First-principles data

[HSE06] tetragonal SiS2 (I-42d), substitutional Ru on the Si site (Ru_Si), 1 out of 8 (remark: doubtful): calculated widest gap near the Fermi level = 1.489 eV
[vdW-DF-cx] SrRuPb2O6 (001) (P21/c), 4.1 Å slab (remark: doubtful: the gap is so narrow that the bands may be crossed or inverted): calculated smallest direct gap = 0.443 eV
[PBEsol] Mn2Pd4InSn (R-3m): density of states within about 0.4 eV of the Fermi level = 0.480 states/eV per atom, spin polarisation near the Fermi level = -22.33 %, largest spin moment on one atom = 3.958 μB
[HSE06] HfAsP (P4/nmm), (100) surface, 14.3 Å film: density of states within about 0.2 eV of the Fermi level = 0.223 states/eV per atom
[r2SCAN+D3(BJ)] TaNb3S8 (R-3m): volume = 19.8 Å³/atom
[r2SCAN] AcOH (110) (F-43m), 10.3 Å slab: surface energy = 0.76 J/m2
[BEEF-vdW] HfPd2In (P4/mmm), neutral missing Hf atom (v_Hf), 32-atom host supercell, chemical potentials taken from the elemental phases (remark: doubtful: it includes the strain energy of another functional's geometry): formation energy = 2.20 eV
[HSE06] Mg2Zn3SSe4 (Imm2), substitutional Cu on the Mg site (Cu_Mg) (next to 4 Se), 1 out of 10: calculated widest gap near the Fermi level = 1.724 eV, calculated gap between filled and empty levels = 0.996 eV, net spin moment of the cell = 1 μB, largest spin moment on one atom = 0.464 μB
[r2SCAN] Y2HfN3 (P-3m1), substitutional Ta on the Hf site (Ta_Hf), 1 out of 4: lattice constant a = 3.335 Å, lattice constant c = 8.272 Å, mean distance from the doped site to its 6 nearest neighbours = 2.253 Å, change in volume per atom = -1.045 %
[HLE17] K2MgGeSe4, (100) thin film, ≈12-Å-thick layer, indices in the ordered crystal's lattice basis: electron affinity = 4.74 eV
[PBEsol] CePd2Si2, (100) thin film, around 8 Å in thickness: lattice constant a = 4.133 Å, lattice constant b = 9.986 Å, mean distance to the nearest neighbour = 2.516 Å, height between the outermost atoms = 6.356 Å
[BEEF-vdW] monoclinic Nb6C5 (C2/m), substitutional vanadium on the Nb site (site 1 of 2), 1 out of 18 (remark: doubtful: it includes the strain energy of another functional's geometry): substitution energy = 0.52 eV